DFT results

breakdown of CF2C(O)CC(CF3)O already adsorbed on rhodium (211) into CC(CF3)O* and CF2CO* / rev-vdW-DF2 / TS bond distance of the cleaving C–C bond 1.98 angstrom / transition-state imaginary-mode wavenumber with immobile slab atoms, sign dropped 296 cm⁻¹ / net Bader charge on the adsorbate in the activated complex -1.17 e / ZPVE correction to the forward barrier height -0.06 eV
breakdown of CCHCH(O)CCC already adsorbed on ruthenium (10-11) into CCCCHO* and CHC* / rev-vdW-DF2 / TS bond distance of the cleaving C–C bond 2.06 angstrom / transition-state imaginary-mode wavenumber with immobile slab atoms, sign dropped 560 cm⁻¹ / net Bader charge on the adsorbate in the activated complex -1.73 e / ZPVE correction to the forward barrier height -0.09 eV